{"formula": "α-AlF3(01-12) with one added AlF3 unit", "case": "ligand transfer F* + Zn(CH3)2 → CH3* + ZnF(CH3), which hands CH3 to the added Al atom (originally bonded to 5 F), 1.92 nm² cell", "xc": "HSE06-D3(BJ)//r²SCAN+rVV10", "remark": "not checked against measurements", "ΔE_min of the bound states found relative to the separated reactants [eV]": -1.70, "reaction energy from the deepest bound state found to the separated products [eV]": 2.33}